Calculated properties

compound  method  result
the gas-phase oxidative addition MoCl4 + SiH4 → MoH(SiH3)Cl4  ωB97X-D3(BJ)  transition-state entropy at 298 K and 1 bar (relative to the separated reactants, singlet path) -154.8 J/(mol K); zero-point contribution to the transition-state enthalpy (relative to the separated reactants, singlet path) 9.1 kJ/mol
vapor-phase conversion of WCl6 and BH3 into WHCl5 and BH2Cl by exchange of ligands  ωB97X-D3(BJ) (ωB97X-V for some structures)  entropy of the singlet transition state for step 1 of 2 relative to the separated reactants at 298 K and 1 bar -121.0 J/(mol K); ZPE correction to the TS enthalpy relative to the isolated reactants (singlet surface, step 1 of 2) 10.3 kJ mol⁻¹
the gas-phase oxidative addition Ru(C2H5)Cp(CO) + CH4 → RuH(C2H5)(CH3)Cp(CO)  ωB97X-D3(BJ)  entropy of the singlet transition state for step 2 of 2 relative to the separated reactants at 298 K and 1 bar -142.8 J/(mol K); ZPE correction to the TS enthalpy relative to the isolated reactants (singlet surface, step 2 of 2) 3.9 kJ mol⁻¹
gas-phase ligand exchange Mo(CH2CHCH2)Cp(CO)2 + Al(CH3)3 → Mo(CH2CHCH2)(CH3)(CO)2 + Al(CH3)2Cp  ωB97X-D3(BJ)  entropy of the singlet transition state for step 1 of 2 relative to the separated reactants at 298 K and 1 bar -201.8 J/(mol K); ZPE correction to the TS enthalpy relative to the isolated reactants (singlet surface, step 1 of 2) 6.2 kJ mol⁻¹